Calculated properties

compound, symmetry, case, functional, result
Sb3Se2, R-3m, "S substituting for Se, 1 in 14", DFT (LDA), density of states within about 0.4 eV of the Fermi level 0.521 states/eV per atom
trigonal Co5Pd, P-3m1, -, DFT-r2SCAN, density of states within about 0.4 eV of the Fermi level 0.821 states/eV per atom; spin polarisation near the Fermi level -66.39 %; largest spin moment on one atom 1.947 μB